At the DFT (LDA) level, lanthanum fluoride selenide(112̄0) surface [P6₃/mmc, No. 194] (film thickness 4.2 Å) shows an E_vac − E_CBM of 4.46 eV.
According to DFT (r2SCAN), neutral magnesium on the palladium site (site 5 of 5) in Mg₃Pd₁₂Al [P4/mmm, No. 123] (32 atoms per supercell) has a D(E) averaged from about 0.4 eV below to about 0.4 eV above EF of 0.673 states/eV per atom.
At the DFT-PBEsol level, a slab model of the (001) surface of Ir₂NiGe₄ (approximately 11 Å thick, indexed in the unit cell of the ordered structure) shows a cell parameter a of 3.568 angstrom, a b-axis lattice constant of 11.57 angstrom, a mean NN distance of 2.382 angstrom and a thickness excluding van der Waals radii of 8.589 angstrom.
At the rVV10 level, a neutral sulfur monovacancy (site 2 of 7) in NbMo₃S₇Se [Cm, No. 8] (24 atoms per supercell) shows a D(E) averaged from about 0.4 eV below to about 0.4 eV above EF of 0.394 states/eV per atom.
At the r²SCAN+rVV10 level, a neutral oxygen monovacancy (next to 1 Co and 1 Te) in Ba₂La₂CoTe₂O₁₂ [R3̄, No. 148] (38 atoms per supercell) shows a total magnetization of the cell of 6 Bohr magnetons and a maximum local spin moment of 2.627 Bohr magnetons.
At the DFT (LDA) level, VCr(010) surface [Cmmm, No. 65] (film thickness 6.2 Å) shows a D(E) averaged from about 0.2 eV below to about 0.2 eV above EF of 1.257 states/eV per atom.
According to hybrid DFT (HSE06), the (100) surface of Pb3SeTe2 [Pmmn] (8.9 Å film) has an ionization potential (IP) of 4.99 eV.
According to PET-OMAD-S (machine-learned potential), a neutral Cu vacancy (6-fold site) in Cu5Sn [F-43m] (24-atom cell, Cu-rich) has an energy of formation of 0.59 eV.
At the ωB97X level, a sulfur dopant on an oxygen site (site 1 of 2) in Y₃ScO₆ [R3̄, No. 148] (8.33% S substitution) shows a calculated max. energy gap near EF of 9.977 eV and a calculated HOMO-LUMO energy gap ΔEHL of 9.977 eV.
According to TM, ScZrSe(101) surface [P4/nmm, No. 129] (film thickness 10.4 Å) (remark: doubtful: it includes the strain energy of another functional's geometry) has an E_surf of 1.78 J/m2.
According to hybrid DFT (HSE06), Ba2PdPH [P21/m] has a calculated min. direct gap of 1.178 eV.
At the rMS-RPBEl level, the (100) surface of V2WCr3 [Cmmm] (6.2 Å film) shows a D(E) averaged from about 0.2 eV below to about 0.2 eV above EF of 1.326 states/eV per atom.
According to HISS, a neutral Cu vacancy (site 3 of 3) in Sr2LaCu9 [C2/m] (36-atom cell) has a D(E) averaged from about 0.4 eV below to about 0.4 eV above EF of 0.403 states/eV per atom.
At the DFT-PBEsol level, CoNi [P6̄m2, No. 187] shows a formation enthalpy of 0.00 eV atom⁻¹.
At the r²SCAN+SOC level, a molybdenum dopant on a tungsten site in HfWTi₂O₈ [P4̄m2, No. 115] (1 of 4 replaced) shows a D(E) averaged from about 0.4 eV below to about 0.4 eV above EF of 0.289 states/eV per atom.
According to DFT-PBEsol, PtAg₂(100) surface [P2/m, No. 10] (film thickness 13.9 Å) has a D(E) averaged from about 0.2 eV below to about 0.2 eV above EF of 0.423 states/eV per atom.